silanol-terminated alpha-cristobalite SiO2 (101) surface, 4.9 OH nm⁻², all single silanols, etch step (*O)2(*S)SiF + HCl(g) → (*O)(*S)SiClF + *OH (HCl breaking the Si-O back bond; S in place of one of the site's O neighbours), surface area of 1.63 nm² per cell
functional: ωB97M-V//r2SCAN+rVV10
remark: r2SCAN+rVV10 missed its lab check on barriers
activation barrier (from the adsorbed state): 1.46 eV
transition-state energy (relative to the separated reactants): 1.19 eV
reverse barrier: 0.40 eV

low-density amorphous InGaZnO4 (4.75 g/cm³), O atom (bonded to 2 In and 1 Ga; 3.92 Å from the defect) at an O vacancy (charge +2; the missing O was bonded to 1 In, 1 Ga and 1 Zn; nearest metals Ga at 2.1 Å, In at 2.5 Å, Zn at 2.5 Å, In at 3.3 Å and Ga at 3.4 Å)
functional: r²SCAN
remark: such values missed their lab check; a learned potential made the glass
quadrupole coupling C_Q of ¹⁷O: 4.48 MHz
field-gradient asymmetry η: 0.59